| Compound | Case | Method | Remark | Result |
|---|---|---|---|---|
| vacuum-separated ZrO2 (011) slab containing 8 cation planes and constructed from the non-centrosymmetric orthorhombic structure (space group Pca2_1) | polar c axis, coverage of 5 H2O per 38 Å² on each face | PBEsol on r2SCAN+rVV10 geometries | the same calculation in r2SCAN+rVV10 missed its lab check; includes the effect of the field from its faces' net charge; the bare film is only metastable | ΔE_ads per H2O vs. the bare slab (exothermic if negative) -1.101 eV |
| vacuum-separated HfO2 (101) slab containing 8 cation planes and constructed from the non-centrosymmetric orthorhombic structure (space group Pca2_1) | polar c axis, coverage of 1 HF per 36 Å² on each face | r2SCAN on r2SCAN+rVV10 geometries | not checked against measurements; includes the effect of the field from its faces' net charge; the bare film is only metastable; it may have no barrier to the lower form; only metastable | ΔE_ads per HF vs. the bare slab (exothermic if negative) -3.024 eV |